compound	system	method	remark	result
amorphous Ga-Zn oxide (Ga:Zn = 5:1)	Ga atom (bonded to 6 O; 3.66 Å from the defect) at an O vacancy (charge 0; the missing O was bonded to 3 Ga; nearest metals Ga at 1.4 Å, Ga at 1.6 Å, Ga at 2.0 Å, Ga at 2.8 Å and Zn at 3.1 Å)	HSE06 on r2SCAN geometries	such values missed their lab check; a learned potential made the glass	gallium-71 quadrupolar coupling C_Q 21.7 MHz
non-crystalline In–Ga–Zn oxide with [In]:[Ga]:[Zn] = 1:3:2	Ga atom (bonded to 4 O at 1.82 to 1.86 Å) (the highest in coupling of 3 such), defect-free quenched configuration #8	LAK on r2SCAN geometries	such values missed their lab check; a learned potential made the glass	gallium-71 quadrupolar coupling C_Q 16.0 MHz
non-crystalline In–Ga–Zn oxide with [In]:[Ga]:[Zn] = 2:1:1	Ga atom (bonded to 4 O; 3.77 Å from the defect) at an O vacancy with one H 3.4 Å away (charge -1; as H on metal; the missing O was bonded to 3 In and 1 Zn; the metals nearest to the vacant site are Ga at 1.6 Å, In at 1.7 Å, In at 2.4 Å, Zn at 3.0 Å and In at 3.6 Å)	r2SCAN	such values missed their lab check; a learned potential made the glass; metals trap two of the electrons, and in HSE06 such forms are almost never as stable as charge +1	gallium-71 quadrupolar coupling C_Q 19.0 MHz; quadrupole asymmetry parameter η 0.70
amorphous Ga-Zn-O with Ga:Zn = 2:1	Ga atom (bonded to 4 O; 3.80 Å from the defect) at an O vacancy (charge 0; the missing O was bonded to 2 Ga and 1 Zn; nearest metals Zn at 1.6 Å, Ga at 1.7 Å, Ga at 2.4 Å, Ga at 3.1 Å and Ga at 3.2 Å)	r2SCAN	such values missed their lab check; a learned potential made the glass	gallium-71 quadrupolar coupling C_Q -7.3 MHz; quadrupole asymmetry parameter η 0.84
non-crystalline In–Ga–Zn oxide with [In]:[Ga]:[Zn] = 1:3:6	Ga atom (bonded to 4 O; 2.43 Å from the defect) at interstitial H (charge +1; as a hydroxyl; nearest metals Zn at 2.2 Å, Zn at 2.4 Å, Ga at 2.4 Å, In at 2.7 Å and Zn at 2.8 Å)	HSE06 on r2SCAN geometries	such values missed their lab check; a learned potential made the glass	gallium-71 quadrupolar coupling C_Q 9.6 MHz
amorphous In-Ga-Zn oxide (In:Ga:Zn = 2:1:2)	Ga atom (neighbours O at 1.79, 1.82, 1.84 and 1.90 Å; nearest metal In at 2.83 Å; 2.52 Å from the defect) at an O vacancy (charge +2; the missing O was bonded to 2 In, 1 Ga and 1 Zn; nearest metals Zn at 2.0 Å, Ga at 2.5 Å, In at 2.6 Å, In at 2.7 Å and Ga at 2.8 Å)	r2SCAN	such values missed their lab check; a learned potential made the glass	gallium-71 quadrupolar coupling C_Q 18.1 MHz; quadrupole asymmetry parameter η 0.85
non-crystalline In–Ga–Zn oxide with [In]:[Ga]:[Zn] = 1:4:1	Ga atom (bonded to 4 O at 1.79 to 1.89 Å), defect-free quenched configuration #6	LAK on r2SCAN geometries	such values missed their lab check; a learned potential made the glass	gallium-71 quadrupolar coupling C_Q -20.5 MHz
non-crystalline In–Ga–Zn oxide with [In]:[Ga]:[Zn] = 3:1:1	Ga atom (bonded to 4 O at 1.86 to 1.99 Å), defect-free quenched configuration #8	r2SCAN with semicore states	such values missed their lab check; a learned potential made the glass	gallium-71 quadrupolar coupling C_Q 15.0 MHz
amorphous In-Ga-O with In:Ga = 1:1	Ga atom (bonded to 4 O; 3.91 Å from the defect) at an O vacancy holding one H (charge -1; as H on metal; the missing O was bonded to 4 In; nearest metals In at 2.0 Å, In at 2.1 Å, In at 2.3 Å, In at 2.4 Å and In at 3.8 Å)	HSE06 on r2SCAN geometries	such values missed their lab check; a learned potential made the glass; it may ionize in a larger cell; metals trap two of the electrons, and in HSE06 such forms are almost never as stable as charge +1	gallium-71 quadrupolar coupling C_Q -9.7 MHz
amorphous In-Ga oxide (In:Ga = 1:5)	Ga atom (bonded to 4 O; 3.19 Å from the defect) at an O vacancy with one H 2.2 Å away (charge -1; as H on metal; the missing O was bonded to 3 Ga; the metals nearest to the vacant site are Ga at 1.5 Å, Ga at 1.6 Å, Ga at 2.2 Å, In at 3.2 Å and Ga at 3.4 Å)	LAK on r2SCAN geometries	such values missed their lab check; a learned potential made the glass; metals trap two of the electrons, and in HSE06 such forms are almost never as stable as charge +1	gallium-71 quadrupolar coupling C_Q -18.1 MHz
Ga2O3 with an amorphous structure	Ga atom (bonded to 6 O at 1.95 to 2.07 Å), defect-free quenched configuration #7	LAK on r2SCAN geometries	such values missed their lab check; a learned potential made the glass	gallium-71 quadrupolar coupling C_Q -6.2 MHz
InGaZnO4 with an amorphous structure	Ga atom (bonded to 4 O; 3.41 Å from the defect) at an O vacancy with one H 2.4 Å away (charge -1; as H on metal; the missing O was bonded to 3 In and 1 Ga; the metals nearest to the vacant site are Ga at 1.4 Å, In at 1.9 Å, In at 2.1 Å, In at 2.5 Å and Ga at 3.4 Å)	LAK on r2SCAN geometries	such values missed their lab check; a learned potential made the glass; it may ionize in a larger cell; metals trap two of the electrons, and in HSE06 such forms are almost never as stable as charge +1	gallium-71 quadrupolar coupling C_Q 15.7 MHz